formula  space group  case  theory  remark  result
alpha-Hf  -  r2SCAN lattice parameters and atomic positions  r2SCAN + SOC + Boltzmann transport with a constant relaxation time  the same calculation in r2SCAN missed its lab check on Hall coefficients for a constant mean free path  ordinary weak-field Hall coefficient at 295 K (negative if electron-like) (field along a) -2.30 ×10⁻¹⁰ m³/C; ordinary weak-field Hall coefficient at 295 K (negative if electron-like) (field along c) 0.729 ×10⁻¹⁰ m³/C; ordinary weak-field Hall coefficient at 295 K (negative if electron-like) (averaged over directions) -1.29 ×10⁻¹⁰ m³/C
Sc3RhC4  Immm  crystal structure from r²SCAN, cell edges a, b, c in order of increasing length  PBEsol + Boltzmann transport with a constant relaxation time  the same calculation in r2SCAN missed its lab check on Hall coefficients for a constant mean free path; the lattice has imaginary phonons at 295 K in one or more functionals; a component's sign depends on the scattering that is assumed; so anisotropic that a polycrystal's value can lie far from the mean  ordinary weak-field Hall coefficient at 295 K (negative if electron-like) (field along a) 1.96 ×10⁻¹⁰ m³/C; ordinary weak-field Hall coefficient at 295 K (negative if electron-like) (field along b) 3.04 ×10⁻¹⁰ m³/C; ordinary weak-field Hall coefficient at 295 K (negative if electron-like) (field along c) 2.77 ×10⁻¹⁰ m³/C; ordinary weak-field Hall coefficient at 295 K (negative if electron-like) (averaged over directions) 2.59 ×10⁻¹⁰ m³/C
ilmenite-type AgBiO3  -  r2SCAN lattice parameters and atomic positions  r2SCAN + SOC + Boltzmann transport with a constant mean free path  the same calculation in r2SCAN missed its lab check; its Fermi surface is small, so slight doping could change this greatly  ordinary weak-field Hall coefficient at 295 K (negative if electron-like) (field along a) -19.2 ×10⁻¹⁰ m³/C; ordinary weak-field Hall coefficient at 295 K (negative if electron-like) (field along c) -113 ×10⁻¹⁰ m³/C; ordinary weak-field Hall coefficient at 295 K (negative if electron-like) (averaged over directions) -50.5 ×10⁻¹⁰ m³/C
Ca2MgPd2  Immm  crystal structure from r²SCAN, cell edges a, b, c in order of increasing length  LAK + Boltzmann transport with a constant relaxation time  the same calculation in r2SCAN missed its lab check on Hall coefficients for a constant mean free path; the mean Hall coefficient's sign depends on the scattering that is assumed  ordinary weak-field Hall coefficient at 295 K (negative if electron-like) (field along a) -0.031 ×10⁻¹⁰ m³/C; ordinary weak-field Hall coefficient at 295 K (negative if electron-like) (field along b) -0.890 ×10⁻¹⁰ m³/C; ordinary weak-field Hall coefficient at 295 K (negative if electron-like) (field along c) 0.078 ×10⁻¹⁰ m³/C; ordinary weak-field Hall coefficient at 295 K (negative if electron-like) (averaged over directions) -0.281 ×10⁻¹⁰ m³/C